DFT results

- dicopper sulfate [Fddd, orthorhombic], nanosheet, thickness of 3 layers: r2SCAN+D3(BJ) electron band mass 0.77 mₑ
- GaAlP2 [P3m1], (11-20) surface, 5.7 Å film: DFT-LDA E_vac − E_VBM 5.89 eV